Calculated properties

Zr2Nb2Rh in I4/mmm, start: PBEsol; G0W0@PBEsol; electron lifetime at 2 eV (G0W0 on PBEsol): 6.0 fs; electron inelastic mean free path at 2 eV (G0W0 on top of PBEsol): 2.0 nm; G0W0/PBEsol hot-hole lifetime at 2 eV: 4.0 fs; hole inelastic mean free path at 2 eV (G0W0 on top of PBEsol): 1.1 nm; electron inelastic mean free path at 5 eV (G0W0 on top of PBEsol): 0.5 nm
Mg2Pt2Ga in Immm, start: PBEsol; G0W0@PBEsol; electron lifetime at 2 eV (G0W0 on PBEsol): 7.1 fs; electron inelastic mean free path at 2 eV (G0W0 on top of PBEsol): 5.9 nm; G0W0/PBEsol hot-hole lifetime at 2 eV: 12.0 fs; hole inelastic mean free path at 2 eV (G0W0 on top of PBEsol): 5.0 nm; electron inelastic mean free path at 5 eV (G0W0 on top of PBEsol): 2.2 nm
FeCuAl in P4/nmm; G0W0@PBEsol; electron lifetime at 2 eV (G0W0 on PBEsol): 4.2 fs; electron inelastic mean free path at 2 eV (G0W0 on top of PBEsol): 1.8 nm; electron inelastic mean free path at 5 eV (G0W0 on top of PBEsol): 2.0 nm; G0W0/PBEsol hot-hole lifetime at 2 eV: 3.9 fs; hole inelastic mean free path at 2 eV (G0W0 on top of PBEsol): 0.8 nm; IMFP of majority-spin electrons relative to minority-spin electrons at 2 eV (single-shot GW, PBEsol orbitals): 8.3
A15 Ti$_3$Pt, start: PBEsol; G0W0@PBEsol; electron lifetime at 2 eV (G0W0 on PBEsol): 3.39 fs; electron inelastic mean free path at 2 eV (G0W0 on top of PBEsol): 0.8 nm; G0W0/PBEsol hot-hole lifetime at 2 eV: 1.9 fs; hole inelastic mean free path at 2 eV (G0W0 on top of PBEsol): 0.7 nm; electron inelastic mean free path at 5 eV (G0W0 on top of PBEsol): 0.4 nm
L10 FeNi; G0W0@PBEsol; electron lifetime at 2 eV (G0W0 on PBEsol): 2.9 fs; electron inelastic mean free path at 2 eV (G0W0 on top of PBEsol): 1.4 nm; electron inelastic mean free path at 5 eV (G0W0 on top of PBEsol): 1.3 nm; G0W0/PBEsol hot-hole lifetime at 2 eV: 2.6 fs; hole inelastic mean free path at 2 eV (G0W0 on top of PBEsol): 0.7 nm; IMFP of majority-spin electrons relative to minority-spin electrons at 2 eV (single-shot GW, PBEsol orbitals): 16.6
MnP-type IrSi, start: PBEsol; G0W0@PBEsol; electron lifetime at 2 eV (G0W0 on PBEsol): 8.9 fs; electron inelastic mean free path at 2 eV (G0W0 on top of PBEsol): 4.6 nm; G0W0/PBEsol hot-hole lifetime at 2 eV: 4.3 fs; hole inelastic mean free path at 2 eV (G0W0 on top of PBEsol): 1.3 nm; electron inelastic mean free path at 5 eV (G0W0 on top of PBEsol): 2.2 nm
FeB-type HfSi in Pnma, start: PBEsol; G0W0@PBEsol; electron lifetime at 2 eV (G0W0 on PBEsol): 11.8 fs; electron inelastic mean free path at 2 eV (G0W0 on top of PBEsol): 5.8 nm; G0W0/PBEsol hot-hole lifetime at 2 eV: 11.0 fs; hole inelastic mean free path at 2 eV (G0W0 on top of PBEsol): 3.3 nm; electron inelastic mean free path at 5 eV (G0W0 on top of PBEsol): 0.8 nm
V$_2$WMo in Fm$\bar{3}$m, start: PBEsol; G0W0@PBEsol; electron lifetime at 2 eV (G0W0 on PBEsol): 14.1 fs; electron inelastic mean free path at 2 eV (G0W0 on top of PBEsol): 5.9 nm; G0W0/PBEsol hot-hole lifetime at 2 eV: 4.3 fs; hole inelastic mean free path at 2 eV (G0W0 on top of PBEsol): 1.4 nm; electron inelastic mean free path at 5 eV (G0W0 on top of PBEsol): 0.9 nm
half-Heusler MnNiSb; G0W0@PBEsol; electron lifetime at 2 eV (G0W0 on PBEsol): 5.1 fs; electron inelastic mean free path at 2 eV (G0W0 on top of PBEsol): 2.1 nm; electron inelastic mean free path at 5 eV (G0W0 on top of PBEsol): 1.4 nm; G0W0/PBEsol hot-hole lifetime at 2 eV: 7.8 fs; hole inelastic mean free path at 2 eV (G0W0 on top of PBEsol): 1.1 nm; IMFP of majority-spin electrons relative to minority-spin electrons at 2 eV (single-shot GW, PBEsol orbitals): 4.1
Fe2NiB in Pnma; G0W0@PBEsol; electron lifetime at 2 eV (G0W0 on PBEsol): 2.8 fs; electron inelastic mean free path at 2 eV (G0W0 on top of PBEsol): 0.8 nm; electron inelastic mean free path at 5 eV (G0W0 on top of PBEsol): 0.5 nm; G0W0/PBEsol hot-hole lifetime at 2 eV: 2.6 fs; hole inelastic mean free path at 2 eV (G0W0 on top of PBEsol): 0.2 nm; IMFP of majority-spin electrons relative to minority-spin electrons at 2 eV (single-shot GW, PBEsol orbitals): 7.97
Mo$_2$Fe$_{21}$C$_6$ in Fm$\bar{3}$m; G0W0@PBEsol; electron lifetime at 2 eV (G0W0 on PBEsol): 3.1 fs; electron inelastic mean free path at 2 eV (G0W0 on top of PBEsol): 0.5 nm; electron inelastic mean free path at 5 eV (G0W0 on top of PBEsol): 0.3 nm; G0W0/PBEsol hot-hole lifetime at 2 eV: 3.0 fs; hole inelastic mean free path at 2 eV (G0W0 on top of PBEsol): 0.3 nm; IMFP of majority-spin electrons relative to minority-spin electrons at 2 eV (single-shot GW, PBEsol orbitals): 4.2
W$_2$Fe$_{21}$C$_6$ in Fm$\bar{3}$m; G0W0@PBEsol; electron lifetime at 2 eV (G0W0 on PBEsol): 3.4 fs; electron inelastic mean free path at 2 eV (G0W0 on top of PBEsol): 0.4 nm; electron inelastic mean free path at 5 eV (G0W0 on top of PBEsol): 0.3 nm; G0W0/PBEsol hot-hole lifetime at 2 eV: 3.0 fs; hole inelastic mean free path at 2 eV (G0W0 on top of PBEsol): 0.3 nm; IMFP of majority-spin electrons relative to minority-spin electrons at 2 eV (single-shot GW, PBEsol orbitals): 4.2